First-principles data

Q: What does MS0 give for BaCaOsO₆ (#143)?
A: The E_form is -1.95 eV atom⁻¹.

Q: What does rev-vdW-DF2 give for ZnTa₃B₈ (#191) (remark: doubtful: it includes the strain energy of another functional's geometry)?
A: The E_form is -0.42 eV atom⁻¹.

Q: What does optB88-vdW give for LuSi (Cmcm)?
A: The E_form is -0.77 eV atom⁻¹.

Q: What does MACE-MPA-0 (machine-learned potential) give for CsYRuH₆ (#216)?
A: The E_form is -0.23 eV atom⁻¹.

Q: What does rev-vdW-DF2 give for HfTi₃ (#63) (remark: doubtful: it includes the strain energy of another functional's geometry)?
A: The E_form is 0.04 eV atom⁻¹.

Q: What does OFR2 give for CaYPt₂ (#123)?
A: The E_form is -1.07 eV atom⁻¹.

Q: What does PET-MAD-S 1.6 (machine-learned potential) give for In₂Au₄SbBi (#69)?
A: The E_form is -0.07 eV atom⁻¹.

Q: What does LDA give for Mo3AlGa2Sb3 (Fmm2) (remark: doubtful: it includes the strain energy of another functional's geometry)?
A: The E_form is -0.11 eV atom⁻¹.

Task: estimate the r²SCAN result for As₂CuO₄ (#130) (remark: not the ground state).
Answer: E_form -1.06 eV atom⁻¹

Q: What does vdW-DF-C09 give for Sc₂HfN₃ (#139) (remark: doubtful: it includes the strain energy of another functional's geometry)?
A: The E_form is -2.45 eV atom⁻¹.

Q: What does r2SCAN+D3(BJ) give for SnPtS₃Te (#156)?
A: The E_form is -0.48 eV atom⁻¹.

Q: What does MACE-MPA-0 (machine-learned potential) give for AlIn₃NP₂As (#6)?
A: The E_form is -0.17 eV atom⁻¹.

Task: estimate the GGA-PBEsol result for CaSnSe₂ (#123).
Answer: E_form -1.25 eV atom⁻¹

Task: estimate the r²SCAN result for Cs2KZrOF5 (I4mm).
Answer: E_form -3.39 eV atom⁻¹

Task: estimate the BLYP result for AgIn₃Ga₂S₄Se₄ (#81).
Answer: E_form -0.59 eV atom⁻¹

Q: What does r²SCAN give for CdHgZnS₃ (#44)?
A: The E_form is -0.67 eV atom⁻¹.